| crystal | symmetry | system | functional | D(E) averaged from about 0.2 eV below to about 0.2 eV above E_F [states/eV per atom] |
|---|---|---|---|---|
| molybdenum monoarsenide | P-6m2, #187 | (11-20) surface plane, 10.0-Å-thick slab | LDA | 0.931 |
| V3W3Ge2 | R32, #155 | (10-10) surface plane, 7.9-Å-thick slab | vdW-DF3-opt2 | 0.840 |
| Sn3Ge4C | P3m1 | (11-20) surface, 4.0 Å film | PBEsol | 0.431 |
| Sn2Si5C | Cm, #8 | (010) surface plane, 7.7-Å-thick slab | r2SCAN | 0.173 |